Calculations on monoclinic intermetallic Sc2Pt4Zn3 in C2/m, No. 12 with DFT-PBEsol yield a N(E) within ~0.4 eV of EF of 0.333 states/eV per atom.
With DFT-PBEsol, we obtain for tetragonal La1 N1 Rh1 Si1 in P4/nmm, No. 129 a bulk elastic modulus of 160 GPa.
With optB86b-vdW, we obtain for PdAg8 in I4/mmm a N(E) within ~0.4 eV of EF of 0.237 states/eV per atom.
With BEEF-vdW, we obtain for substitutional phosphorus on the oxygen site in rhombohedral Y3O (yttrium oxide) in R-3c, No. 167 (1 out of 8) a N(E) within ~0.4 eV of EF of 1.115 states/eV per atom.